First-principles data

Crystal & Space group & observed & Method & Formation energy [eV per atom] \\
\hline
TiTa2C3 & P-3m1 & - & r2SCAN meta-GGA & -0.87 \\
tetragonal TaW$_3$ & P4/mmm, No. 123 & - & PET-OMat-S (machine-learned potential) & -0.08 \\
Cu4I3Cl & P-43m & - & DFT (PBEsol) & -0.30 \\
tetragonal AgAu$_2$ & I4/mcm, No. 140 & - & SevenNet-0 (machine-learned potential) & 0.13 \\
hexagonal TiAgGa$_2$ & P-6m2, No. 187 & - & r2SCAN meta-GGA & -0.20 \\
Mo3Ag & Pm-3m & - & DFT (PBE) & 0.41 \\
cubic WRe & Pm-3m, No. 221 & - & optB86b-vdW & 0.10 \\
breithauptite (NiSb) & P63/mmc & formation enthalpy = -66 kJ/mol, or -0.342 eV/atom (hexagonal, 298 K) & DFT (PBEsol) & -0.31 \\
rhombohedral Ni$_3$Sn$_2$P$_2$ & R-3m, No. 166 & - & r2SCAN meta-GGA & -0.22 \\
tetragonal NbTa$_2$VC$_4$ & P4/mmm, No. 123 & - & r2SCAN meta-GGA & -0.65 \\
PdAuSnSb & P3m1 & - & r2SCAN meta-GGA & -0.28 \\
cubic Sc$_4$S$_3$N & Pm-3m, No. 221 & - & DFT-LDA & -2.20 \\
hexagonal ordered CdS$_{0.5}$Se$_{0.5}$ & P-6m2, No. 187 & - & revPBE & -0.52 \\
tetragonal ordered In$_{0.5}$Ga$_{0.25}$Al$_{0.25}$N & P-42m, No. 111 & - & DFT-LDA & -0.64 \\
L21 ScNi$_2$Sn & - & - & DFT (PBEsol) & -0.59 \\
TaVC2 & P-6m2 & - & PET-MAD-S 1.6 (machine-learned potential) & -0.53 \\